DFT results

| Formula | Symmetry | Method | net magnetization [μB/atom] |
|---|---|---|---|
| layered perovskite MoSr2O4 | I4/mmm | r2SCAN+rVV10 | 0.00 |
| fcc Cu | - | r2SCAN meta-GGA | 0.00 |
| SnSr3O4 | R3m | r2SCAN meta-GGA | 0.00 |
| CaFe2O4-type Sc2SrO4 | - | r2SCAN meta-GGA | 0.00 |